Calculated properties

Al<sub>6</sub>Ca [P4<sub>2</sub>/mnm, tetragonal] was studied in r2SCAN meta-GGA, where its mean atomic volume equals 19.3 Å³/atom.
Within r2SCAN meta-GGA, Si: silicon with 1 H added and 2 Si removed, in charge state −1, structure d4596a is found to have an energy relative to the initial configuration of -0.73 eV.
K2CdSiO4 [P21] was studied in r2SCAN meta-GGA, where its mean atomic volume equals 15.6 Å³/atom.
PdCsTe(111) surface [C2/m, monoclinic] was studied in r²SCAN+rVV10, where its γ<sub>surf</sub> equals 0.35 J m-2.
MoNa<sub>2</sub>O<sub>4</sub> [Cmcm, orthorhombic] was studied in DFT (PBEsol), where its E<sub>f</sub> equals -2.06 eV atom⁻¹. In experiments on MoNa2O4 (Fd-3m), the formation enthalpy is -364 kcal/mol (298 K).
Within r²SCAN+rVV10, Al<sub>3</sub>Ru<sub>2</sub>Li(110) surface [Cmmm, orthorhombic] is found to have a γ<sub>surf</sub> of 1.72 J m-2.
Within r²SCAN+rVV10, 2H-CdI<sub>2</sub>(0001) surface is found to have a γ<sub>surf</sub> of 0.10 J m-2.
TiC gate on 2.1 nm HfO<sub>2</sub> over a 0.7 nm SiO<sub>2</sub> interlayer (3 O-plane and 4 contact-plane sites vacant, 2 N incorporated in the second plane) was studied in VASP (PBE), where its gate threshold voltage equals 0.751 V, its log10(J<sub>G</sub>) equals -8.70 A/cm², its channel charge density equals 0.0819 10¹²/cm² and its metal gate EWF equals 4.96 eV.